Simulation summary

Q: What does PBE0-D3(BJ) on r²SCAN+rVV10 geometries give for the reaction In-O + NH3 → In-NH2 + H-O of one molecule with one In-O bond in InGaZnO4 in the amorphous state (mean over 3 typical bonds) (remark: the same calculation in r2SCAN+rVV10 missed its lab check on reaction energies; a learned potential made the glass; the search is unsure in glasses with a metal; at some sites the attacked bond doesn't fully break)?
A: The ΔE_rxn (vs. free molecule + empty glass, negative = favourable) is 1.48 eV.

Q: What does CCSD(T)//ωB97X-D3(BJ) give for the protolytic elimination of HCl from RhCl2F + HF to form RhClF2 in the gas phase (remark: the same calculation in ωB97M-V missed its lab check on transition metals' reaction enthalpies; a large T1 diagnostic)?
A: The H(products) − H(reactants) at 298 K is 51.2 kJ mol⁻¹.

Task: estimate the RPBE//rev-vdW-DF2 result for Co(acac)3 adsorbed on the Co(0001) surface (acac: acetylacetonate) (remark: the same calculation in rev-vdW-DF2 missed its lab check).
Answer: E_ads (negative if bound) 1.96 eV and formation energy (reference phases: Co(s), CH4(g), H2O(g), H2(g)) 21.10 eV

Task: estimate the HSE06 on r²SCAN+rVV10 geometries result for N substituting for O at the 180° domain wall on (010) in ferroelectric orthorhombic (Pca2_1) Hf0.5Zr0.5O2 (with the tetragonal pattern kept and the polar layers in register, cations ordered in planes that alternate along c, at -1% biaxial strain across the polar axis, charge -1, defect at (0.25, 0.75, 0.25) of the non-polar parent's cell, 3-fold O site, one defect per 53 Å² of wall, wall moving with oxygen staying in its cation tetrahedron) (remark: not checked against measurements).
Answer: energy barrier for moving the defect-free domain wall over the same wall area 0.094 eV

Q: What does r²SCAN with HSE06 band edges give for a substitutional Ni impurity at the Ga site in luzonite Ga3AlAs4 (an ordered alloy) (remark: unreliable, as a larger cell changes the relaxation energy greatly; this method missed its lab check on levels)?
A: The structural relaxation energy after a defect of charge 0 captures an electron is 0.16 eV and the mean energy of the phonons coupled to electron capture by a center of charge 0 is 24 meV.

Task: estimate the DFT (r2SCAN) result for Co diffusion along the Σ7 (21-30)[0001] symmetric tilt grain boundary in hcp Ru (remark: this method missed its lab check).
Answer: relative stability of substitutional Co (energy above the lowest-energy Co state there) 0.00 eV, energy of the Co_Ru–V_Ru pair relative to the most stable Co state there 0.87 eV and relative energy of the Co interstitial or interstitialcy, referenced to the most stable Co state there 0.70 eV

Q: What does DFT (r2SCAN) give for S diffusion within the Σ5 symmetric tilt grain boundary with (310) boundary plane and [001] tilt axis in fcc Au (remark: this method missed its lab check; may depend on the cell's width)?
A: The Ea along [1-30], with any defect formation energy included is 0.71 eV, the activation energy difference relative to bulk diffusion, along the easiest direction is -0.02 eV and the activation energy of the triple product sδD_gb minus that of bulk diffusion (easiest direction) is -0.82 eV.

Task: estimate the RPBE//rev-vdW-DF2 result for the reaction CH3C(O)2CHC(CH3)O* → CH3C(O)2CHC(CH2)O* + H* on Ir(100).
Answer: energy barrier for the surface reaction from the adsorbed initial state 0.44 eV